{"formula": "the reaction CCO* → CO* + C* on Ru(10-11)", "xc": "harmonic transition-state theory on r2SCAN+rVV10//rev-vdW-DF2", "remark": "the same calculation in rev-vdW-DF2 missed its lab check on barriers", "log10 of the forward rate constant in s⁻¹ (200 °C)": 8.6, "log10 of the forward rate constant in s⁻¹ (300 °C)": 9.3, "log10 of the forward rate constant in s⁻¹ (400 °C)": 9.8, "log10 of the backward rate constant in s⁻¹ (300 °C, per site at unit coverages)": -0.9}